Simulation summary

## rhombohedral KNa$_2$NpF$_6$ (R3, #146)
r2SCAN results
convex hull distance ΔE$_{hull}$: 69 meV/atom
E$_{coh}$: 4.65 eV/atom
density: 4.51 g/cc
formation enthalpy with spin-orbit coupling: -3.363 eV/atom

## cubic TaFeOsGa (F$\bar{4}$3m, #216)
r2SCAN results
convex hull distance ΔE$_{hull}$: 43 meV/atom
E$_{coh}$: 6.15 eV/atom
density: 14.81 g/cc
formation enthalpy with spin-orbit coupling: -0.256 eV/atom